Simulation summary

## BaIr₄Sb₁₂ (Im-3, #204)
DFT (r2SCAN) results
density: 9.35 g/cm³
energy above competing phases: 53 meV/atom
cohesive energy: 4.05 eV/atom
states at Fermi level: 0.67 per eV per atom

## TiGaAl2 (I4/mmm), (110) surface
DFT (r2SCAN) results
work function: 4.17 eV

## PrC₁₂Br₂ (Fmmm, #69)
r2SCAN+rVV10 results
formation energy: -0.36 eV per atom

## Be2PI (I-42d)
DFT (r2SCAN) results
density: 3.68 g/cm³
energy above competing phases: 111 meV/atom
cohesive energy: 3.41 eV/atom

## RbZr₆Cl₇ (P3, #143)
r2SCAN+rVV10 results
shear modulus: 11 GPa
Young's modulus: 29 GPa

## (221) Gd₃AlO surface (Pm-3m, #221)
DFT (r2SCAN) results
surface energy: 1.22 J/m²

## weberite-type Na₂Te₂O₇
DFT (r2SCAN) results
volume: 12.4 Å³ per atom

## Hf₅Al₂C₃ (R-3m, #166)
DFT (r2SCAN) results
bulk modulus: 156 GPa

## Ta₄Nb₃WSi₁₆ (P222, #16)
DFT (r2SCAN) results
volume: 14.5 Å³ per atom

## mercury(II) chromate (C2/c, #15)
r2SCAN+U results
net magnetic moment: 0.00 μB per atom

## LiTi₅Sb₃ (P6₃/mcm, #193)
DFT (r2SCAN) results
shear modulus: 57 GPa
Young's modulus: 144 GPa

## Hf₂PdPtAlSb (R3m, #160), neutral Pt vacancy
DFT (r2SCAN) results
change of the net moment by a vacancy: 0.00 μB

## Y₁₀Pt₅Sb (P4/nbm, #125)
DFT (r2SCAN) results
formation energy: -1.06 eV per atom

## LiMg₂AlTeSe₃ (Pmn2₁, #31)
r2SCAN+rVV10 results
net magnetic moment: 0.00 μB per atom

## Mg₃In₄ (Cmmm, #65)
r2SCAN+rVV10 results
net magnetic moment: 0.00 μB per atom

## Sn₇GeO₁₆ (Immm, #71)
TASK results
computed band gap: 2.64 eV

## CaZr2O2 (R-3m), (01-18) surface
DFT (r2SCAN) results
work function: 3.03 eV

## BiInTeO6 (P312)
r2SCAN+rVV10 results
shear modulus: 56 GPa
Young's modulus: 148 GPa

## KYZrO₄ (P-42₁m, #113)
DFT-PBEsol results
net magnetic moment: 0.00 μB per atom

## CaCdTeO5 (C2)
hybrid DFT (HSE06) results
computed least direct gap: 3.19 eV

## Hf₃TaCd₂B₆ (P3m1, #156)
DFT (r2SCAN) results
volume: 12.5 Å³ per atom

## (011) PbPa₂O₆ surface (Immm, #71)
DFT (r2SCAN) results
surface energy: 0.70 J/m²

## Hf2TaW3 (P63/mmc)
DFT (r2SCAN) results
bulk modulus: 212 GPa

## Ta₂SbO₆F₃ (P-3c1, #165)
DFT (r2SCAN) results
shear modulus: 61 GPa
Young's modulus: 120 GPa

## Fe₂Te (P6₃/mcm, #193)
DFT (r2SCAN) results
shear modulus: 30 GPa
Young's modulus: 75 GPa

## anti-bixbyite trizinc dinitride
DFT (r2SCAN) results
volume: 11.5 Å³ per atom

## (0001) V₃Ga₂C₂ surface (P6₃/mmc, #194)
DFT (r2SCAN) results
work function: 4.41 eV

## Li₅V₄B₁₀F₂ (R-3m, #166)
DFT (r2SCAN) results
mean surface energy of the equilibrium shape: 1.17 J/m²
share of the equilibrium shape on its main form of face: 60 %
flatness of the equilibrium shape: 3.39
elongation of the equilibrium shape: 1
formation energy of a 5 nm particle: -0.959 eV per atom

## BaAl₂HfO₆ (C2/c, #15)
DFT (r2SCAN) results
density: 5.52 g/cm³
energy above competing phases: 38 meV/atom
cohesive energy: 6.72 eV/atom

## ScAl7N8 (Cm)
DFT (r2SCAN) results
density: 3.30 g/cm³
energy above competing phases: 84 meV/atom
cohesive energy: 5.83 eV/atom

## LiMgFe₄As₄ (P4mm, #99)
DFT (r2SCAN) results
volume: 17.9 Å³ per atom

## FeGaO3 (C2/m)
r2SCAN+U results
formation energy: -1.92 eV per atom